DFT results

Formula, Symmetry, System, Theory, Remark, Orientationally averaged κph at T = 300 K from the BTE with HSE06 force constants and an artificial mass for one element [W m-1 K-1], "Phonon thermal conductivity κph in the best heat-conducting direction at 300 K from HSE06 Boltzmann transport, with the mass of one atomic species altered [W m-1 K-1]", "Smallest eigenvalue of κ_lat (HSE06, phonon BTE, T = 300 K, one element's mass altered) [W m-1 K-1]", "κL,max/κL,min at 300 K (HSE06 phonon BTE, mass of one element altered)", "Isotopically pure κ_lat at 300 K (orientational average, phonon BTE, HSE06, mass substitution on one element) [W m-1 K-1]", HSE06 phonon BTE thermal conductivity in the a direction at 300 K with a modified mass for one atomic species [W m-1 K-1]
CuPdO2, Pmna, "temperature: 300, mass of: Cu, mass: 106.4", "Boltzmann equation in the hybrid HSE06, with Cu's mass set to 106.4", without scattering by spins, 57.80, 60.42, 54.15, 1.12, 62.05, 54.15